Relaxed structures from a DFT study of interstitial H in amorphous In-Sn-Zn oxide (In:Sn:Zn = 3:1:2)

They can include metastable forms and reference structures, such as a clean host or a free molecule. Learned potentials proposed many of the starting structures, and made any amorphous part.

A periodic cell (HIn30O85Sn10Zn20, charge +1), relaxed in r2SCAN:
146
Lattice="12.2943 0 0 0 12.2943 0 0 0 12.2943" pbc="T T T"
O 1.639 0.208 0.013
O 10.869 1.353 0.175
O 6.894 10.953 0.179
In 10.921 5.171 0.291
O 0.791 5.041 0.627
In 4.96 6.493 0.659
In 3.487 0.021 0.847
O 8.951 8.437 0.757
Zn 8.893 10.428 0.836
O 7.991 1.853 0.919
O 3.401 2.767 0.945
O 5.674 4.575 0.904
In 5.451 9.579 0.892
O 3.344 10.086 0.865
Zn 1.563 3.285 1.135
O 11.026 10.394 1.131
In 7.76 3.985 1.194
In 11.036 8.333 1.187
Zn 1.547 6.707 1.294
Zn 6.958 0.338 1.565
O 10.049 3.783 1.657
O 5.095 0.89 1.807
O 3.383 6.795 1.903
O 6.051 7.873 1.924
O 0.779 8.425 2.023
O 11.022 6.459 2.074
Zn 8.011 7.594 2.145
In 10.849 1.954 2.213
O 8.133 5.687 2.445
In 4.721 3.072 2.513
O 11.995 0.258 2.575
O 8.898 11.256 2.639
O 0.622 2.803 2.777
In 2.181 9.793 2.783
O 5.476 10.439 2.922
O 2.722 11.827 2.855
O 6.657 3.59 3.104
Zn 9.898 5.138 3.087
In 11.044 10.817 3.231
O 1.403 6.066 3.48
O 6.822 0.628 3.706
In 1.365 0.927 3.667
O 10.53 8.777 3.738
In 4.73 12.281 3.752
O 9.642 1.684 3.926
O 3.778 4.484 3.851
Sn 3.312 6.492 3.885
In 12.041 7.282 3.9
O 3.439 1.83 4.025
Zn 0.771 4.303 4.015
O 7.696 7.732 4.128
O 3.35 8.636 4.069
In 5.842 8.768 4.099
In 7.074 5.626 4.324
O 0.659 10.517 4.296
O 11.319 5.219 4.441
Sn 8.293 11.829 4.451
In 7.562 2.468 4.6
O 5.222 6.658 4.585
O 8.649 4.304 4.908
O 10.211 11.522 5.142
In 9.079 8.621 5.413
O 7.515 10.269 5.369
O 0.298 1.081 5.492
Sn 3.705 3.266 5.501
O 5.692 2.807 5.584
O 4.203 11.539 5.603
Sn 10.548 1.192 5.696
O 1.724 4.006 5.734
O 0.626 7.945 5.732
Zn 3.521 9.639 5.745
H 2.037 7.398 5.931
O 8.318 1.037 6.036
O 2.785 6.696 6.032
Sn 10.235 4.834 6.082
Sn 0.28 9.869 6.143
O 9.631 6.718 6.244
O 5.218 8.877 6.243
O 10.906 3.007 6.485
Zn 0.899 2.53 6.69
O 6.828 5.712 6.668
O 10.674 9.233 6.681
In 4.922 6.744 6.794
O 2.939 1.938 6.904
O 2.209 10.384 6.934
Zn 6.239 3.884 7.103
O 4.283 4.54 7.081
Zn 1.414 5.551 7.077
Sn 3.303 0.013 7.197
O 7.83 8.366 7.259
O 11.793 5.433 7.407
In 6.633 10.036 7.364
Zn 10.097 10.825 7.644
O 10.343 0.614 7.66
Zn 11.31 7.452 7.721
O 12.12 11.052 7.786
Sn 8.348 6.568 7.904
O 9.155 4.588 7.982
In 8.377 1.111 8.239
O 8.316 11.129 8.343
O 4.943 12.23 8.312
O 6.907 2.647 8.389
Zn 12.121 0.656 8.467
O 0.438 2.559 8.549
Zn 3.253 3.93 8.572
In 11.039 3.819 8.722
O 0.533 8.239 8.684
O 4.829 7.275 8.758
O 2.143 12.26 8.888
O 2.126 5.459 8.964
O 9.905 7.146 9.074
In 1.28 10.183 9.066
O 5.999 10.065 9.423
In 5.536 1.479 9.69
O 7.368 6.123 9.652
O 9.413 2.474 9.839
O 3.653 2.582 9.85
In 7.882 4.058 9.94
Zn 6.191 8.004 9.947
Zn 4.342 10.944 9.862
O 3.038 9.532 10.016
In 3.315 7.299 10.095
O 7.357 0.487 10.16
O 0.04 0.651 10.365
Sn 7.697 10.756 10.392
Sn 2.145 1.16 10.55
Zn 12.261 7.982 10.479
O 7.886 8.783 10.533
O 11.599 4.346 10.684
In 1.42 5.015 10.901
O 4.075 0.257 11.043
O 6.315 3.042 10.954
In 9.011 7.15 11.006
Zn 11.816 2.419 11.138
O 0.413 9.981 11.057
O 3.59 5.464 11.344
O 1.457 2.875 11.403
O 1.673 7.379 11.444
O 9.388 11.409 11.369
In 8.946 1.213 11.516
O 4.995 8.052 11.575
In 4.483 3.639 11.665
O 11.045 7.169 11.687
O 8.798 5.061 11.778
Zn 2.135 9.386 11.837
In 11.905 11.711 12.069

A periodic cell (HIn30O85Sn10Zn20, charge +1), relaxed in HSE06:
146
Lattice="12.2943 0 0 0 12.2943 0 0 0 12.2943" pbc="T T T"
O 1.65 0.238 0.04
O 10.868 1.347 0.17
O 6.865 10.956 0.182
In 10.926 5.185 0.268
O 0.79 5.046 0.603
In 4.959 6.502 0.669
O 8.957 8.445 0.781
Zn 8.893 10.434 0.843
O 7.964 1.874 0.873
O 5.721 4.617 0.863
In 5.455 9.581 0.913
O 3.35 10.075 0.885
In 3.483 12.268 0.856
O 3.431 2.847 0.953
Zn 1.577 3.296 1.129
O 11.049 10.395 1.134
In 7.77 4.001 1.195
In 11.029 8.338 1.2
Zn 1.546 6.701 1.31
Zn 6.919 0.378 1.538
O 10.064 3.786 1.631
O 5.052 0.877 1.82
O 3.388 6.749 1.918
O 6.046 7.879 1.926
O 0.785 8.426 2.033
O 11.053 6.462 2.058
Zn 8.002 7.585 2.15
In 10.862 1.961 2.206
In 4.711 3.071 2.537
O 8.142 5.679 2.476
O 11.991 0.261 2.575
O 8.918 11.233 2.661
O 0.629 2.805 2.768
In 2.173 9.784 2.811
O 5.455 10.42 2.949
O 2.706 11.813 2.871
O 6.651 3.564 3.07
Zn 9.926 5.146 3.057
In 11.042 10.819 3.237
O 1.406 6.069 3.498
O 6.822 0.606 3.692
In 1.357 0.932 3.658
O 10.54 8.765 3.74
In 4.72 12.27 3.76
O 9.649 1.707 3.908
O 3.774 4.477 3.875
Sn 3.316 6.477 3.896
In 12.054 7.29 3.905
O 3.437 1.829 4.023
Zn 0.765 4.303 4.025
O 7.684 7.738 4.138
O 3.345 8.62 4.077
In 5.829 8.747 4.101
O 0.64 10.5 4.309
O 11.305 5.229 4.441
In 7.095 5.641 4.351
Sn 8.292 11.822 4.449
In 7.552 2.458 4.573
O 5.224 6.644 4.588
O 8.613 4.29 4.939
O 10.207 11.544 5.13
In 9.085 8.609 5.41
O 7.55 10.271 5.39
O 0.274 1.101 5.46
Sn 3.697 3.252 5.508
O 5.684 2.807 5.557
O 4.197 11.549 5.612
Sn 10.533 1.205 5.677
O 1.724 3.996 5.743
O 0.644 7.953 5.729
Zn 3.537 9.642 5.755
H 2.059 7.385 5.934
O 8.316 1.037 6.008
O 2.797 6.686 6.032
Sn 10.219 4.83 6.072
O 9.601 6.699 6.233
O 5.234 8.867 6.241
Sn 0.284 9.86 6.153
O 10.881 3.012 6.466
Zn 0.889 2.516 6.685
O 6.818 5.713 6.678
O 10.677 9.234 6.664
In 4.924 6.737 6.799
O 2.922 1.911 6.878
O 2.211 10.393 6.935
Zn 6.243 3.867 7.082
O 4.285 4.519 7.079
Zn 1.406 5.537 7.079
Sn 3.297 0.008 7.205
O 7.844 8.349 7.261
O 11.775 5.438 7.393
In 6.665 10.008 7.362
O 10.326 0.617 7.639
Zn 10.097 10.832 7.619
Zn 11.302 7.457 7.738
O 12.125 11.051 7.774
Sn 8.346 6.554 7.902
O 9.159 4.589 7.987
In 8.371 1.103 8.227
O 8.318 11.126 8.349
O 4.922 12.251 8.325
O 6.918 2.631 8.373
Zn 12.088 0.653 8.488
O 0.387 2.554 8.534
Zn 3.281 3.946 8.598
In 11.036 3.842 8.714
O 0.508 8.273 8.694
O 4.818 7.269 8.757
O 2.151 12.262 8.898
O 2.112 5.443 8.966
O 9.887 7.143 9.068
In 1.28 10.196 9.069
O 6.01 10.07 9.404
O 7.377 6.111 9.643
In 5.541 1.487 9.681
O 9.402 2.473 9.847
O 3.663 2.575 9.861
In 7.89 4.055 9.939
Zn 4.344 10.948 9.85
Zn 6.184 8.005 9.956
O 3.039 9.531 10.002
O 7.351 0.482 10.149
In 3.328 7.301 10.109
O 0.069 0.638 10.379
Sn 7.686 10.758 10.391
Zn 12.279 8.015 10.506
Sn 2.167 1.151 10.563
O 7.875 8.788 10.556
O 11.608 4.343 10.674
O 6.304 3.058 10.912
In 1.433 4.998 10.898
In 9.014 7.159 10.992
O 4.062 0.248 11.06
Zn 11.829 2.411 11.123
O 0.442 10.013 11.065
O 3.59 5.46 11.324
O 1.47 2.866 11.394
O 1.689 7.386 11.438
O 9.35 11.409 11.38
In 8.948 1.208 11.507
O 4.989 8.051 11.588
In 4.51 3.662 11.668
O 11.033 7.193 11.688
O 8.81 5.085 11.776
Zn 2.159 9.381 11.829
In 11.942 11.725 12.103

A periodic cell (HIn30O85Sn10Zn20, charge +1), relaxed in r2SCAN:
146
Lattice="12.2943 0 0 0 12.2943 0 0 0 12.2943" pbc="T T T"
O 10.89 1.348 0.147
O 6.885 10.95 0.162
In 10.917 5.173 0.26
O 0.779 5.039 0.611
In 4.943 6.488 0.66
O 8.931 8.433 0.723
Zn 8.887 10.435 0.812
In 3.467 0.04 0.865
O 7.985 1.848 0.903
O 3.398 2.741 0.934
O 5.669 4.568 0.88
In 5.441 9.58 0.895
O 3.332 10.1 0.868
Zn 1.566 3.292 1.108
O 11.021 10.398 1.104
In 7.756 3.985 1.177
In 11.027 8.335 1.162
Zn 1.546 6.691 1.315
Zn 6.937 0.341 1.547
O 10.052 3.778 1.626
O 5.081 0.867 1.832
O 3.374 6.698 1.925
O 6.027 7.865 1.916
O 11.036 6.462 2.039
O 0.777 8.418 2.022
Zn 7.977 7.626 2.138
In 10.882 1.963 2.19
O 8.146 5.709 2.416
In 4.72 3.052 2.512
O 12.024 0.258 2.561
O 8.911 11.211 2.65
O 0.633 2.821 2.767
In 2.188 9.777 2.805
O 5.502 10.427 2.914
O 2.725 11.803 2.906
Zn 9.906 5.144 3.044
O 6.669 3.586 3.067
In 11.051 10.826 3.208
O 1.394 6.064 3.516
O 6.846 0.617 3.677
In 1.385 0.959 3.66
O 10.514 8.772 3.679
In 4.745 12.229 3.796
O 9.661 1.722 3.893
O 3.77 4.441 3.857
Sn 3.311 6.451 3.936
In 12.041 7.288 3.879
O 3.461 1.795 4.014
Zn 0.778 4.298 4.049
O 3.379 8.594 4.028
O 7.652 7.767 4.128
In 5.734 8.751 4.121
In 7.077 5.623 4.271
O 0.62 10.418 4.296
O 11.296 5.23 4.414
Sn 8.29 11.811 4.449
In 7.577 2.464 4.561
O 5.255 6.605 4.554
O 8.63 4.317 4.904
O 10.219 11.548 5.125
In 9.088 8.652 5.316
O 7.543 10.263 5.429
O 0.287 1.116 5.461
O 5.709 2.803 5.544
Sn 3.704 3.227 5.51
Sn 10.548 1.232 5.663
O 4.613 11.501 5.736
O 1.76 4.049 5.755
O 0.399 7.846 5.831
O 8.334 1.05 6.013
Zn 3.233 8.889 5.99
Sn 10.224 4.873 6.057
O 2.952 6.82 6.051
Sn 0.229 9.815 6.15
O 9.503 6.75 6.225
O 5.194 8.798 6.266
O 10.909 3.044 6.469
Zn 0.94 2.556 6.664
O 6.838 5.7 6.693
O 10.558 9.281 6.684
O 2.912 1.793 6.788
In 4.93 6.629 6.827
Zn 1.393 5.958 6.939
O 2.241 10.297 6.856
Zn 6.249 3.836 7.084
O 4.309 4.44 7.122
Sn 3.365 12.186 7.12
In 6.325 10.319 7.254
O 11.789 5.487 7.356
O 7.727 8.466 7.54
O 10.356 0.642 7.639
Zn 10.055 10.925 7.558
Zn 11.272 7.484 7.685
O 12.134 11.057 7.733
Sn 8.319 6.488 7.913
O 9.186 4.58 7.97
In 8.389 1.126 8.236
H 8.302 8.867 8.216
O 8.247 11.156 8.292
O 4.987 12.194 8.307
Zn 12.156 0.663 8.41
O 6.929 2.645 8.389
O 0.478 2.559 8.525
Zn 3.163 4.027 8.588
In 11.102 3.85 8.664
O 0.497 8.277 8.659
O 4.838 7.222 8.782
O 2.208 12.209 8.85
O 2.073 5.569 8.941
O 9.842 7.22 9.024
In 1.277 10.203 9.055
O 5.956 10.075 9.411
In 5.522 1.492 9.664
O 7.378 6.085 9.671
O 9.43 2.464 9.839
O 3.633 2.598 9.791
Zn 6.159 8.06 9.916
Zn 4.313 10.955 9.909
In 7.895 4.028 9.964
O 3.026 9.518 10.003
In 3.305 7.291 10.091
O 7.347 0.508 10.156
O 0.068 0.638 10.315
O 7.901 8.807 10.441
Sn 7.658 10.784 10.363
Sn 2.156 1.166 10.503
Zn 12.266 7.999 10.467
O 11.598 4.353 10.646
O 6.296 3.035 10.942
In 1.406 5.038 10.885
O 4.076 0.287 11.039
In 8.983 7.161 11
O 0.416 9.988 11.043
Zn 11.818 2.414 11.085
O 3.566 5.45 11.329
O 9.369 11.403 11.341
O 1.456 2.879 11.372
O 1.661 7.389 11.449
In 8.952 1.203 11.511
O 11.025 7.175 11.648
O 4.989 8.056 11.576
In 4.466 3.632 11.65
O 8.803 5.06 11.774
Zn 2.135 9.38 11.837
In 11.923 11.716 12.05
O 1.644 0.217 12.279

A periodic cell (HIn30O85Sn10Zn20, charge +1), relaxed in HSE06:
146
Lattice="12.2943 0 0 0 12.2943 0 0 0 12.2943" pbc="T T T"
O 1.656 0.25 0.018
O 10.89 1.342 0.139
In 10.925 5.187 0.235
O 6.856 10.952 0.166
O 0.779 5.042 0.588
In 4.938 6.499 0.668
O 8.939 8.438 0.743
O 5.724 4.619 0.832
Zn 8.885 10.436 0.82
O 7.965 1.869 0.864
O 3.431 2.822 0.945
In 5.444 9.582 0.912
O 3.337 10.088 0.884
In 3.467 12.284 0.873
Zn 1.581 3.301 1.105
O 11.043 10.398 1.107
In 7.767 4.002 1.175
In 11.023 8.34 1.172
Zn 1.546 6.682 1.33
Zn 6.904 0.382 1.527
O 10.071 3.785 1.6
O 5.043 0.856 1.846
O 3.378 6.648 1.94
O 6.021 7.871 1.915
O 11.071 6.467 2.022
O 0.786 8.417 2.036
Zn 7.966 7.614 2.134
In 10.892 1.974 2.18
O 8.157 5.7 2.443
In 4.707 3.047 2.541
O 12.018 0.265 2.553
O 8.924 11.188 2.671
O 0.639 2.821 2.76
In 2.181 9.771 2.83
O 5.478 10.408 2.937
O 2.711 11.791 2.918
O 6.659 3.566 3.037
Zn 9.937 5.157 3.011
In 11.05 10.834 3.208
O 1.399 6.061 3.54
O 6.847 0.597 3.666
In 1.375 0.958 3.651
O 10.53 8.765 3.672
In 4.735 12.217 3.804
O 9.669 1.75 3.875
O 3.771 4.433 3.885
Sn 3.315 6.435 3.947
In 12.061 7.299 3.882
O 3.451 1.793 4.015
O 3.369 8.572 4.027
Zn 0.768 4.296 4.06
O 7.644 7.776 4.132
In 5.72 8.729 4.119
In 7.091 5.637 4.287
O 0.605 10.423 4.301
O 11.279 5.247 4.416
Sn 8.289 11.807 4.449
In 7.566 2.457 4.535
O 5.261 6.594 4.55
O 8.589 4.308 4.937
O 10.217 11.576 5.108
In 9.108 8.644 5.289
O 0.262 1.137 5.43
O 5.702 2.803 5.521
Sn 3.7 3.211 5.518
O 7.588 10.264 5.454
Sn 10.533 1.251 5.646
O 4.599 11.517 5.74
O 1.76 4.035 5.765
O 0.418 7.878 5.818
O 8.331 1.051 5.985
Sn 10.203 4.877 6.046
Zn 3.232 8.883 5.992
O 2.968 6.804 6.051
O 9.473 6.747 6.218
Sn 0.231 9.828 6.152
O 5.201 8.795 6.259
O 10.883 3.056 6.446
Zn 0.935 2.533 6.662
O 6.827 5.704 6.709
O 10.561 9.289 6.656
O 2.904 1.77 6.774
In 4.931 6.623 6.833
O 2.24 10.306 6.849
Zn 1.408 5.912 6.937
Zn 6.254 3.822 7.066
O 4.311 4.421 7.118
Sn 3.369 12.181 7.131
O 11.777 5.5 7.334
In 6.363 10.273 7.26
Zn 10.042 10.927 7.531
O 10.333 0.645 7.617
O 7.713 8.451 7.586
Zn 11.272 7.495 7.69
O 12.135 11.06 7.726
Sn 8.315 6.479 7.913
O 9.2 4.59 7.968
In 8.379 1.118 8.228
H 8.293 8.836 8.262
O 8.245 11.154 8.302
O 4.976 12.209 8.317
Zn 12.107 0.661 8.438
O 6.938 2.631 8.376
O 0.423 2.552 8.509
In 11.111 3.885 8.647
Zn 3.202 4.027 8.611
O 0.472 8.31 8.67
O 4.828 7.216 8.784
O 2.071 5.545 8.946
O 2.228 12.201 8.865
O 9.824 7.232 9.012
In 1.272 10.215 9.057
O 5.962 10.083 9.402
In 5.526 1.492 9.659
O 7.396 6.064 9.665
O 9.411 2.459 9.849
O 3.642 2.584 9.809
Zn 6.143 8.069 9.927
Zn 4.305 10.958 9.89
In 7.902 4.021 9.968
O 3.024 9.51 9.983
In 3.308 7.283 10.096
O 7.338 0.501 10.152
O 0.103 0.624 10.33
Sn 7.645 10.785 10.369
Sn 2.178 1.154 10.521
Zn 12.281 8.029 10.491
O 7.884 8.81 10.471
O 11.61 4.351 10.631
O 6.287 3.042 10.905
In 1.422 5.016 10.883
In 8.987 7.167 10.984
O 4.063 0.272 11.058
Zn 11.829 2.406 11.068
O 0.445 10.019 11.054
O 3.566 5.443 11.309
O 1.467 2.868 11.365
O 1.674 7.391 11.44
O 9.33 11.402 11.355
In 8.953 1.196 11.505
O 11.014 7.197 11.648
O 4.974 8.058 11.59
In 4.498 3.656 11.658
O 8.819 5.081 11.772
Zn 2.162 9.371 11.824
In 11.963 11.731 12.087

A periodic cell (HIn30O85Sn10Zn20, charge -1), relaxed in r2SCAN:
146
Lattice="12.2943 0 0 0 12.2943 0 0 0 12.2943" pbc="T T T"
O 1.612 0.222 0.025
O 10.887 1.323 0.197
O 6.904 10.985 0.171
In 10.925 5.164 0.264
O 0.792 5.041 0.588
In 4.928 6.511 0.672
O 8.992 8.443 0.743
Zn 8.914 10.441 0.832
O 7.937 1.847 0.88
O 3.416 2.786 0.93
O 5.668 4.599 0.877
In 5.45 9.596 0.853
O 3.355 10.103 0.869
In 3.452 12.283 0.872
Zn 1.576 3.288 1.066
In 7.736 3.981 1.145
In 11.091 8.337 1.183
O 11.046 10.413 1.158
Zn 1.522 6.647 1.375
Zn 6.888 0.341 1.534
O 0.962 8.568 1.537
O 10.077 3.74 1.611
O 5.033 0.874 1.866
O 3.369 6.774 1.944
O 6.087 7.889 1.873
O 11.06 6.45 2.081
Zn 8.044 7.6 2.132
In 10.919 1.928 2.236
O 8.157 5.677 2.407
In 4.708 3.056 2.522
O 8.949 11.229 2.64
O 12.05 0.24 2.721
O 0.668 2.821 2.726
In 2.183 9.769 2.783
O 5.542 10.448 2.884
O 2.709 11.813 2.939
O 6.666 3.564 3.036
Zn 9.886 5.058 3.051
In 11.094 10.77 3.289
O 1.328 6.179 3.449
O 6.827 0.624 3.675
In 1.429 1.009 3.737
O 10.495 8.718 3.667
O 3.712 4.49 3.792
In 4.736 12.21 3.817
O 9.635 1.729 3.904
Zn 0.818 4.326 3.97
Sn 3.279 6.535 3.961
In 11.856 7.149 4.032
O 3.429 8.679 4.023
In 5.825 8.735 4.036
O 3.472 1.825 4.142
O 7.719 7.735 4.097
In 7.076 5.631 4.286
O 0.629 10.124 4.341
O 11.269 5.072 4.437
Sn 8.305 11.832 4.416
O 5.268 6.63 4.466
In 7.564 2.467 4.56
O 8.611 4.318 4.896
O 10.218 11.557 5.118
O 7.543 10.283 5.349
O 0.207 1.391 5.415
In 9.04 8.639 5.419
O 5.732 2.925 5.525
Sn 3.736 3.401 5.518
Sn 10.512 1.216 5.695
O 1.732 4.1 5.688
O 4.453 11.439 5.729
Zn 3.564 9.533 5.816
O 0.298 7.561 5.937
H 1.927 0.041 6.045
O 8.305 1.028 6.01
O 2.958 6.689 5.965
Sn 10.174 4.818 6.115
O 9.608 6.716 6.243
O 5.307 8.805 6.181
Sn 0.35 9.562 6.281
O 10.598 2.972 6.642
O 10.631 9.256 6.64
Zn 0.965 2.667 6.707
O 6.852 5.768 6.672
In 4.903 6.719 6.779
Zn 1.392 5.937 6.921
O 2.197 9.912 7.026
Sn 3.295 0.18 7.09
O 3.063 2.217 7.07
Zn 6.29 3.921 7.104
O 4.386 4.574 7.13
O 7.856 8.439 7.292
In 6.587 10.084 7.305
O 11.76 5.33 7.404
Zn 10.129 10.84 7.603
O 10.361 0.565 7.654
Zn 11.246 7.351 7.676
O 12.178 11.013 7.75
Sn 8.307 6.627 7.933
O 9.094 4.668 8.076
In 8.402 1.113 8.226
O 4.883 0.036 8.303
O 8.311 11.153 8.324
Zn 12.191 0.594 8.414
O 6.941 2.648 8.363
O 0.423 2.505 8.506
Zn 3.151 3.867 8.466
O 0.43 8.28 8.602
In 11.019 3.766 8.72
O 4.829 7.363 8.733
O 2.099 5.455 8.87
O 2.194 12.237 8.891
O 9.88 7.21 9.092
In 1.326 10.167 9.076
O 5.97 10.131 9.381
In 5.533 1.527 9.665
O 7.345 6.19 9.7
O 9.427 2.467 9.84
Zn 4.28 10.991 9.824
O 3.656 2.613 9.876
In 7.895 4.093 9.915
Zn 6.167 8.057 9.941
In 3.315 7.331 10.059
O 3.018 9.548 10.136
O 7.355 0.52 10.159
O 0.041 0.645 10.341
Zn 12.17 7.978 10.391
Sn 7.682 10.794 10.356
Sn 2.169 1.15 10.547
O 7.848 8.831 10.562
O 11.592 4.322 10.67
In 1.414 5.065 10.831
O 6.324 3.093 10.924
In 8.98 7.186 11.028
O 0.348 9.95 11.017
O 4.078 0.274 11.078
Zn 11.831 2.397 11.136
O 3.586 5.505 11.339
O 1.592 7.3 11.251
O 1.459 2.882 11.364
O 9.394 11.413 11.353
In 8.958 1.216 11.519
In 4.474 3.677 11.634
O 4.989 8.065 11.579
O 11.024 7.158 11.683
O 8.8 5.061 11.768
Zn 1.981 9.263 11.976
In 11.889 11.676 12.013

A periodic cell (HIn30O85Sn10Zn20, charge -1), relaxed in HSE06:
146
Lattice="12.2943 0 0 0 12.2943 0 0 0 12.2943" pbc="T T T"
O 1.622 0.25 0.056
O 10.889 1.319 0.188
In 10.937 5.175 0.233
O 6.874 10.988 0.176
O 0.795 5.048 0.563
In 4.925 6.523 0.688
O 7.925 1.869 0.832
O 5.729 4.655 0.816
O 8.996 8.443 0.758
Zn 8.914 10.442 0.839
O 3.455 2.876 0.933
In 5.453 9.599 0.877
O 3.36 10.084 0.888
In 3.45 12.232 0.878
Zn 1.596 3.302 1.056
In 7.745 4 1.142
In 11.089 8.342 1.186
O 11.065 10.412 1.161
Zn 1.51 6.634 1.411
Zn 6.857 0.389 1.509
O 0.967 8.565 1.547
O 10.098 3.749 1.581
O 4.992 0.862 1.875
O 6.082 7.897 1.881
O 3.37 6.739 1.962
O 11.095 6.457 2.066
Zn 8.033 7.592 2.133
In 10.925 1.936 2.221
O 8.161 5.669 2.444
In 4.697 3.047 2.547
O 12.038 0.243 2.714
O 0.673 2.822 2.711
O 8.959 11.201 2.662
In 2.17 9.756 2.808
O 5.515 10.429 2.915
O 2.689 11.797 2.947
O 6.659 3.521 2.985
Zn 9.916 5.074 3.011
In 11.091 10.769 3.293
O 1.331 6.179 3.473
O 6.827 0.603 3.66
In 1.417 1.011 3.717
O 10.507 8.706 3.672
O 3.722 4.488 3.81
In 4.722 12.202 3.817
O 9.649 1.763 3.886
Zn 0.808 4.321 3.977
Sn 3.286 6.524 3.973
In 11.862 7.151 4.042
O 3.412 8.663 4.035
In 5.81 8.722 4.049
O 3.453 1.827 4.139
O 7.711 7.753 4.106
In 7.101 5.664 4.326
O 11.249 5.082 4.432
O 0.613 10.11 4.355
Sn 8.299 11.823 4.415
In 7.554 2.461 4.527
O 5.276 6.627 4.469
O 8.567 4.305 4.934
O 10.213 11.582 5.095
O 0.196 1.386 5.389
In 9.046 8.633 5.419
O 7.568 10.29 5.379
O 5.724 2.928 5.489
Sn 3.731 3.399 5.52
Sn 10.503 1.226 5.671
O 1.731 4.085 5.686
O 4.404 11.469 5.723
Zn 3.567 9.559 5.822
O 0.29 7.559 5.942
O 8.303 1.03 5.976
O 2.973 6.663 5.965
H 1.885 0.036 6.141
Sn 10.158 4.81 6.103
O 9.589 6.7 6.234
O 5.307 8.814 6.19
Sn 0.341 9.551 6.294
O 10.59 2.974 6.618
O 10.628 9.269 6.62
Zn 0.955 2.645 6.694
O 6.842 5.776 6.685
In 4.897 6.716 6.793
Zn 1.395 5.915 6.923
O 2.177 9.878 7.029
Sn 3.291 0.2 7.113
O 3.065 2.221 7.066
Zn 6.295 3.905 7.077
O 4.393 4.56 7.121
O 7.869 8.417 7.29
In 6.621 10.048 7.32
O 11.738 5.322 7.386
O 10.342 0.569 7.627
Zn 10.132 10.842 7.603
Zn 11.242 7.339 7.676
O 12.18 11.012 7.756
Sn 8.31 6.611 7.931
O 9.095 4.662 8.079
In 8.397 1.105 8.207
O 4.878 0.061 8.308
O 6.955 2.632 8.339
O 8.314 11.15 8.338
Zn 12.159 0.587 8.434
O 0.384 2.492 8.486
Zn 3.169 3.854 8.471
O 0.392 8.311 8.599
In 11.02 3.774 8.706
O 4.827 7.354 8.743
O 2.084 5.414 8.862
O 2.226 12.224 8.929
O 9.87 7.2 9.084
In 1.33 10.168 9.074
O 5.976 10.139 9.373
In 5.547 1.54 9.651
O 7.36 6.186 9.693
O 9.423 2.466 9.84
Zn 4.276 11.002 9.816
O 3.674 2.604 9.893
In 7.91 4.094 9.914
Zn 6.171 8.054 9.956
O 7.351 0.518 10.149
In 3.341 7.348 10.088
O 3.019 9.546 10.129
O 0.072 0.634 10.357
Zn 12.179 8.004 10.4
Sn 7.669 10.8 10.361
Sn 2.193 1.143 10.57
O 7.85 8.84 10.571
O 11.606 4.317 10.654
In 1.432 5.063 10.823
O 6.322 3.113 10.876
In 8.985 7.195 11.013
O 0.37 9.974 11.026
O 4.069 0.265 11.103
Zn 11.85 2.391 11.121
O 1.598 7.301 11.221
O 3.588 5.512 11.326
O 1.476 2.876 11.356
O 9.357 11.415 11.366
In 8.965 1.213 11.504
In 4.507 3.71 11.628
O 4.991 8.067 11.596
O 11.014 7.177 11.68
O 8.814 5.082 11.764
Zn 1.984 9.252 11.98
In 11.926 11.689 12.044
